Calculated properties

| Compound | Symmetry | Functional | Theoretical bandgap [eV] |
|---|---|---|---|
| CoTh3Te2 | Cmcm, #63 | DFT-r2SCAN | 0.00 |